Computed values

formula	symmetry	functional	magneto-crystalline anisotropy energy density K$_{MCA}$ [MJ/m³]	MAE [meV per magnetic atom]
K$_2$FeF$_5$	C2/m	r2SCAN with spin–orbit coupling	0.0053	0.0039